{"compound": "C", "system": "isolated sheet, uniaxial ε = -3% along the shortest lattice translation", "method": "LCBOP (force field)", "energy relative to the unstrained cell [meV/atom]": 24.72, "uniaxial stress, positive in tension [N/m]": -10.41}
{"compound": "cuprite Cu2O", "system": "+0.8% biaxial strain parallel to (001)", "method": "PBEsol", "energy relative to the unstrained cell [meV/atom]": 0.107, "mean in-plane stress, positive in tension [GPa]": 0.324}
{"compound": "yttrium scandium indium nitride YSc2InN4", "space_group": "I4/mmm, No. 139", "system": "uniaxial [100] strain of +2.25%, laterally clamped", "method": "PET-MAD-S 1.6 (machine-learned potential)", "energy relative to the unstrained cell [meV/atom]": 6.025, "uniaxial stress, positive in tension [GPa]": 6.556}
{"compound": "CdZnO2", "space_group": "R3m", "system": "+1% biaxial strain in the (0001) plane", "method": "PBE", "energy relative to the unstrained cell [meV/atom]": 1.266, "mean in-plane stress, positive in tension [GPa]": 1.494}
{"compound": "HgIn intermetallic", "space_group": "R-3m, No. 166", "system": "-2.25% biaxial strain parallel to (0001)", "method": "PBE", "remark": "doubtful", "energy relative to the unstrained cell [meV/atom]": 2.780}
{"compound": "β-LiAl", "space_group": "Fd-3m", "system": "-1% biaxial strain in the (111) plane", "method": "MACE-MPA-0 (machine-learned potential)", "energy relative to the unstrained cell [meV/atom]": 1.347, "mean in-plane stress, positive in tension [GPa]": -1.381}
{"compound": "chromium iron ruthenium nitride Cr2FeRuN", "space_group": "P4/mmm, No. 123", "system": "+2% (110) biaxial strain, out-of-plane dimension fixed", "method": "PET-OMat-S (machine-learned potential)", "energy relative to the unstrained cell [meV/atom]": 12.35, "mean in-plane stress, positive in tension [GPa]": 8.625}
{"compound": "indium gallium aluminum arsenide In2Ga2AlAs5", "space_group": "Cm, No. 8", "system": "+1% strain applied along the [001] axis", "method": "r²SCAN", "energy relative to the unstrained cell [meV/atom]": 0.542, "uniaxial stress, positive in tension [GPa]": 0.717}
{"compound": "alpha′-Ag3In", "space_group": "Pm-3m, No. 221", "system": "+2% strain applied along the [001] axis", "method": "PBE", "remark": "doubtful: the k-mesh, or the interpolation on it, may be too coarse", "energy relative to the unstrained cell [meV/atom]": -1.324, "uniaxial stress, positive in tension [GPa]": -0.406}
{"compound": "gallium aluminum arsenide Ga3Al5As8", "space_group": "P3m1, No. 156", "system": "-2.4% biaxial strain parallel to (11-20)", "method": "GFN1-xTB (tight binding)", "energy relative to the unstrained cell [meV/atom]": 8.904, "mean in-plane stress, positive in tension [GPa]": -2.465}
{"compound": "lead hafnium titanium oxide Pb2HfTiO6", "space_group": "Pmm2, No. 25", "system": "+0.8% biaxial strain parallel to (001)", "method": "MACE-MPA-0 (machine-learned potential)", "energy relative to the unstrained cell [meV/atom]": 1.117, "mean in-plane stress, positive in tension [GPa]": 1.638}
{"compound": "yttrium aluminum oxide YAlO3", "space_group": "R-3c, No. 167", "system": "-1.2% strain applied along the [0001] axis", "method": "PBEsol", "energy relative to the unstrained cell [meV/atom]": 1.676, "uniaxial stress, positive in tension [GPa]": -4.162}
{"compound": "3C-SiC", "space_group": "F-43m, No. 216", "system": "+2.4% strain applied along the [110] axis", "method": "PBEsol", "energy relative to the unstrained cell [meV/atom]": 8.040, "uniaxial stress, positive in tension [GPa]": 10.21}
{"compound": "zincblende GaSb", "system": "+1.5% (110) biaxial strain, out-of-plane dimension fixed", "method": "PET-OMat-S+D3(BJ) (machine-learned potential)", "energy relative to the unstrained cell [meV/atom]": 4.658, "mean in-plane stress, positive in tension [GPa]": 1.700}
{"compound": "tantalum niobium germanide Ta5Nb5Ge6", "space_group": "Cm, No. 8", "system": "applied [010]–[100] shear of +3.6%", "method": "PET-OMat-S (machine-learned potential)", "energy relative to the unstrained cell [meV/atom]": 8.803, "shear stress [GPa]": 4.599}
{"compound": "Ga8P3NAs4", "space_group": "R3m, No. 160", "system": "+1.5% biaxial strain parallel to (0001)", "method": "PBEsol", "energy relative to the unstrained cell [meV/atom]": 4.913, "mean in-plane stress, positive in tension [GPa]": 2.541}